Task: estimate the r²SCAN+rVV10 result for the CaZn4Te5(101) surface in No. 119.
Answer: surface energy 0.5 J/m2

Q: What does r²SCAN+rVV10 give for the ZnSiBi2(100) surface in No. 122?
A: The surface energy is 0.6 J/m2.